wurtzite gallium nitride, vacancy–manganese defect pair (V$_{\mathrm{N}}$–Mn$_{\mathrm{Ga}}$), charge +1, spin 2, about Cs symmetry, nucleus: Ga with 3 N at 1.93 to 1.95 Å, 3.26 Å from the atom with the most spin, mean of 2 alike | r2SCAN on HSE06 geometries (remark: the isotropic part lacks core polarization; in a test radical the isotropic part was over 25% off the all-electron value) | isotropic ⁶⁹Ga hyperfine coupling a: 22.0 MHz | axial ⁶⁹Ga hyperfine coupling b (A∥ = a + 2b): 1.64 MHz
beta-Ga2O3 (C2/m), Pd on Ga's site, charge -1, spin 1, on the Ga site with 6 O at a mean 2.00 Å, about Cs symmetry, nucleus: Ga with 6 O at 1.89 to 2.09 Å, 3.06 Å from the atom with the most spin, mean of 2 alike | PBEsol on HSE06 geometries (remark: the isotropic part lacks core polarization) | isotropic ⁶⁹Ga hyperfine coupling a: -8.08 MHz | axial ⁶⁹Ga hyperfine coupling b (A∥ = a + 2b): -0.43 MHz
zinc-blende gallium phosphide (F$\bar{4}$3m), vacancy–silicon defect pair (V$_{\mathrm{Ga}}$–Si$_{\mathrm{Ga}}$), charge 0, spin 1, about Cs symmetry, nucleus: Ga with 4 P at 2.35 to 2.38 Å, 2.35 Å from the atom with the most spin, mean of 2 alike | PBEsol on HSE06 geometries (remark: the isotropic part lacks core polarization) | isotropic ⁶⁹Ga hyperfine coupling a: -12.7 MHz | axial ⁶⁹Ga hyperfine coupling b (A∥ = a + 2b): 1.75 MHz